Computed values

r2SCAN run on intermetallic CsSrAu4 in P6/mmm finished: electron-phonon resistivity at 300 K = 20 μΩ·cm
r2SCAN run on intermetallic ZrGa2Al in I4/mmm finished: electron-phonon resistivity at 300 K = 12 μΩ·cm
PBEsol run on potassium scandium bismuth telluride (KSc3Bi2Te2) in R-3m finished: electron-phonon resistivity at 300 K = 51 μΩ·cm
PBEsol run on Cu3Se2S in Amm2 finished: electron-phonon resistivity at 300 K = 28 μΩ·cm
PBEsol run on KPd3HgS2 in R-3m finished: electron-phonon resistivity at 300 K = 8 μΩ·cm
PBEsol run on intermetallic LaLuCd2In2 in P3m1 finished: electron-phonon resistivity at 300 K = 28 μΩ·cm
PBEsol run on LaCdIn in P63mc finished: electron-phonon resistivity at 300 K = 38 μΩ·cm
r2SCAN run on CaAg2 in Fd-3m finished: electron-phonon resistivity at 300 K = 13 μΩ·cm